formula & space group & theory & Re ε$_{r}$ at 633 nm wavelength & optical dielectric constant (imaginary part, 633 nm) \\
\hline
HfTaCu$_{2}$Si$_{4}$ & P4mm, #99 & r²SCAN & 4.0 & 33 \\
LaMg$_{4}$Zn$_{8}$ & I4/mmm, #139 & r²SCAN & -21 & 34 \\
CaMg$_{5}$Ag$_{2}$ & Immm, #71 & r²SCAN & -18 & 10 \\
WCrRh$_{6}$ & P4/mmm, #123 & r²SCAN & -4.3 & 46 \\
La2PtCuSi4 & Amm2 & r²SCAN & -0.09 & 18 \\
W$_{2}$Al$_{5}$ & P4/mbm, #127 & r²SCAN & -2.5 & 21 \\
Ca$_{3}$Zn$_{2}$Sb$_{4}$ & C2/m, #12 & r2SCAN+rVV10 & 18 & 6.1 \\
Hf$_{2}$IrPd & C2/m, #12 & r²SCAN & 2.6 & 19 \\